RhIrLa2P2O2 (#115) was studied in HSE06, where its average DOS within approximately ±0.4 eV of the Fermi level equals 0.353 states/eV per atom. A sheet of CoSbS3 (C2/m) (1 layer) was studied in r²SCAN, where its electron affinity (EA) equals 5.1 eV. Within GGA-PBEsol, the (100) surface of Zn4HgS4Se (#44) (3.9 Å thick film) is found to have a specific surface energy of 0.3 J m⁻². Within SOGGA, a neutral vacancy on the Ge sublattice in tantalum digermanide (TaGe2) (#151) (Ge-rich environment, 27 atoms per supercell) (remark: doubtful: it includes the strain energy of another functional's geometry) is found to have an energy of formation of 1.9 eV.